crystal & theory & remark & 0 K thermochemical threshold energy [eV] \\
\hline
non-resonant production of the fragment ion pair W⁻ + N$_{2}$⁺ by electron impact on gaseous W(N$_{2}$) & r2SCAN-D4//ωB97X-D3(BJ) & not checked against measurements; includes a large, rough spin-orbit shift; a ground state's spin is unsure & 15.41 \\